rev-vdW-DF2//r2SCAN+rVV10 predicts that the reaction CH3* + H* → CH4(g) (recombinative desorption) at two bonded surface atoms (In-CH3 and N-H) on otherwise clean InN(11-20) surface (surface supercell of 1.40 nm²) (remark: r2SCAN+rVV10 missed its lab check on barriers; a higher saddle may lie on the way; the saddle covers only a later part of the step; the saddle covers only part of the step; the surface rearranged as it relaxed) has a reverse barrier (from the adsorbed products) of 0.88 eV.

B3LYP-D4/C-PCM predicts that the first intermediate in the aqueous cleavage of the Si-Si bond of Si(SiH3)F2-SiH3 (a cluster model of silicon) by water (6 further explicit waters, in pure water, associative path; at this point: adduct) has a Si-Si distance (bond to the leaving group) of 2.359 Å, a Si-O distance (new bond) of 1.709 Å and an angle between the new bond and the bond to the leaving group of 118 degrees.